Calculated properties

Crystal, Case, Method, Result
"Si(100)-(2×1), with one Cl on each dimer atom", "etch step (*Si)2(*SiCl)Si• + CH2F2(g) → (*Si)2(*SiCl)SiF + CH2F(g) (the dangling bond taking F from CH2F2), 1.18 nm² cell", r²SCAN+rVV10, "Δμz per cell (TS − initial surface, z pointing out of the surface) 0.38 e Å; Hirshfeld charge of the reacting Si in the TS 0.09 e; Hirshfeld charge of the reacting C in the TS 0.14 e; Hirshfeld charge of the reacting F in the TS -0.11 e; change in outward dipole moment per cell after the reaction step and removal of any gaseous product, relative to the surface before the step -0.07 e Å"
α-cristobalite SiO2(101) with 4.9 single silanols per nm², "reaction O-SiI3* + H → O-SiI2* + HI (ligand's removal by a hydrogen atom; following O-H* + SiI4 → O-SiI3* + HI; the grafted Si is bonded to one O of the surface), 1.63 nm² cell", r²SCAN+rVV10, change in outward dipole moment per cell from the pre-reaction to the post-reaction surface (any gaseous product removed) 0.03 e Å